Calculated properties

Co (space group P6$_{3}$/mmc), (0001) cleavage through a layer of substitutional Cr on Co sites, Cr coverage 4.78 atoms nm⁻² or 1 per 4 primitive 1×1 cells, no net cell charge, cleavage through a 1.98 Å interlayer gap
functional: GGA-PBEsol
maximum local magnetic moment at a rigid opening of 0.25 Å: 1.79 Bohr magnetons
maximum local magnetic moment at a rigid opening of 0.45 Å: 1.92 Bohr magnetons
maximum local magnetic moment at a rigid opening of 0.55 Å: 1.97 Bohr magnetons
maximum local magnetic moment at a rigid opening of 0.65 Å: 2.02 Bohr magnetons
maximum local magnetic moment at a rigid opening of 0.9 Å: 2.10 Bohr magnetons
maximum local magnetic moment at a rigid opening of 1.4 Å: 2.18 Bohr magnetons